Computed values

Compound; Symmetry; System; Functional; Magnetic moment [μB per atom]
BaRh2F12; P-1; sheet, 1 layer; rVV10; 0.27